Calculated properties

r2SCAN+rVV10 run on dried amorphous SiO2, with strained, exposed Si and 1.4 free OH per nm², reaction [C2H6N]* + Ru(tmm)(CO)3 → [C2H6N]Ru(tmm)(CO)2* + CO (Ru(tmm)(CO)3 = tricarbonyl(trimethylenemethane)ruthenium) at a full inhibitor layer of (dimethylamino)trimethylsilane (bound by SiMe3(NMe2) → SiC3H9* + C2H6N*; 0.7 per nm²), 1.45 nm² cell (remark: an unconfirmed saddle; one patch of a glass that a learned potential made; the slab has a lower form) finished: reacting Ru-N distance at the transition state = 4.25 Å, reacting Ru-C distance at the transition state = 2.93 Å
r2SCAN+rVV10 run on bare amorphous HfO2, reaction [C6H6N]* + Ru(tmm)(CO)3 → [C6H6N]Ru(tmm)(CO)2* + CO (Ru(tmm)(CO)3 = tricarbonyl(trimethylenemethane)ruthenium) at a full inhibitor layer of aniline (bound by aniline → C6H6N* + H*; 1.7 per nm²), less one molecule per cell,, 1.19 nm² cell (remark: an unconfirmed saddle; one patch of a glass that a learned potential made; the reference layer relaxed to a lower form) finished: reacting Ru-N distance at the transition state = 2.92 Å, reacting Ru-C distance at the transition state = 2.64 Å